Simulation summary

Within r²SCAN, the natisite-type Li2TiSiO5 (101) surface is found to have a γ_surf of 0.88 J/m2.
Within r2SCAN+rVV10, the (11-23) surface of NiB4 (R-3m) (no spin) is found to have a γ_surf of 2.49 J/m2.
Within r²SCAN, the Gd11ScAl20O48 (100) surface (F222, #22) is found to have a γ_surf of 1.71 J/m2.
Within r²SCAN, the (10-11) surface of Nd5Si3C (P63/mcm) (remark: perhaps lowered by a distortion) is found to have a γ_surf of 0.94 J/m2.
the Fe6SiB2 (121) surface (Immm, #71) was studied in r²SCAN, where its γ_surf equals 2.34 J/m2.
Within r2SCAN+U+rVV10, the CuMg2V2O8 (101) surface (P2_1/c, #14) is found to have a γ_surf of 1.09 J/m2.
Within r2SCAN+rVV10, the Tm3N2 (10-13) surface (P-3m1, #164) is found to have a γ_surf of 1.52 J/m2.
Within r²SCAN, the Na4CuO3 (310) surface (Cc, #9) (remark: may be polar) is found to have a γ_surf of 0.59 J/m2.
the Zr2CdN (10-10) surface (P6_3/mmc, #194) was studied in r²SCAN, where its γ_surf equals 1.63 J/m2.
the CuZn2AlSe4 (100) surface (I-4, #82) was studied in r2SCAN+rVV10, where its γ_surf equals 0.90 J/m2.
Within r2SCAN+rVV10, the MgCd3Te4 (010) surface (Amm2, #38) is found to have a γ_surf of 0.47 J/m2.
the Ba3AlO5 (011) surface (Pnma, #62) was studied in r²SCAN, where its γ_surf equals 0.57 J/m2.